First-principles data

* adsorbed Cu monomer on graphene, unreacted with the surface: PBEsol (remark: the same calculation in r2SCAN+rVV10 missed its lab check) adatom binding energy Eb, free-atom reference (positive = bound) 0.55 eV
* Pt/GaN(10-10) (single adatom, bare surface), unreacted with the surface: rev-vdW-DF2 (remark: the same calculation in r2SCAN+rVV10 missed its lab check; the program warned about an electronic state) adatom binding energy Eb, free-atom reference (positive = bound) 4.04 eV
* isolated Co adatom on clean β-Si3N4(0001), unreacted with the surface: HSE06+D3(BJ)//r2SCAN+rVV10 (remark: the same calculation in r2SCAN+rVV10 missed its lab check; the surface is metastable, as it has a lower form) adatom binding energy Eb, free-atom reference (positive = bound) 4.00 eV
* single Mo adatom on a free monolayer of MoS2, with one top S in 16 missing, unreacted with the surface: r2SCAN+rVV10 (remark: this method missed its lab check) adatom binding energy Eb, free-atom reference (positive = bound) 3.68 eV
* isolated Au adatom on Mo(110), unreacted with the surface: RPBE (remark: the same calculation in r2SCAN+rVV10 missed its lab check) adatom binding energy Eb, free-atom reference (positive = bound) 3.15 eV
* a single Al adatom on α-cristobalite SiO2(101) with 4.9 single silanols per nm², unreacted with the surface: r2SCAN+rVV10 (remark: this method missed its lab check) adatom binding energy Eb, free-atom reference (positive = bound) 0.72 eV
* single Ir_ad on TiN(111) + 1 ML F (adlayer at the next N lattice positions), including any reaction with the surface: r2SCAN+rVV10 (remark: this method missed its lab check; it reacts with the surface, and a lower structure may well be missing; an idealized termination) adatom binding energy Eb, free-atom reference (positive = bound) 4.81 eV
* lone Ni adatom on the Ru(0001)-(1×1)-H surface with H at the fcc sites, including any reaction with the surface: r2SCAN+rVV10 (remark: this method missed its lab check; it reacts with the surface, and a lower structure may well be missing) adatom binding energy Eb, free-atom reference (positive = bound) 3.28 eV
* single Cu adatom on θ-TaN(0001), with a full layer of NH in the places of the next N, unreacted with the surface: r2SCAN+rVV10 (remark: this method missed its lab check; the program warned about an electronic state; the slab's magnetism may be an artefact; an idealized termination) adatom binding energy Eb, free-atom reference (positive = bound) 1.99 eV
* single Mo adatom on Si(100)-(2×1), with one NH2 and one H on each dimer, and every NH2 on the same side of the row, including any reaction with the surface: HSE06+D3(BJ)//r2SCAN+rVV10 (remark: the same calculation in r2SCAN+rVV10 missed its lab check; may include a change of the surface itself; an atom lies within the surface; it reacts with the surface, and a lower structure may well be missing) adatom binding energy Eb, free-atom reference (positive = bound) 3.23 eV
* isolated Ir adatom on W(110), unreacted with the surface: RPBE (remark: the same calculation in r2SCAN+rVV10 missed its lab check) adatom binding energy Eb, free-atom reference (positive = bound) 7.00 eV
* a single Ru adatom on bare RuAl(110), unreacted with the surface: r2SCAN+rVV10 (remark: this method missed its lab check; the program warned about an electronic state; the slab's magnetism may be an artefact) adatom binding energy Eb, free-atom reference (positive = bound) 5.09 eV